r²SCAN gives KHfBr2Cl (Cmcm) (remark: doubtful: the cell and its end members may not have kept one structure) a KHfCl₃–KHfBr₃ mixing energy (P63/mmc endmembers as reference) of -3.498 meV atom⁻¹.